AlInGa2As3Sb [Amm2]; HSE03; energy of mixing from In2Ga2As3Sb and Al2Ga2As3Sb in the Amm2 structure 26.54 meV/atom